## CsFe2SiAs [I4mm], Ba substituting for Cs, 1 in 5
DFT-PBEsol results
a-axis lattice constant: 3.704 angstrom
lattice parameter c: 14.79 angstrom
mean distance between the dopant and its 12 nearest neighbours: 3.575 angstrom
per-atom volume change ΔV/V_0: -2.229 %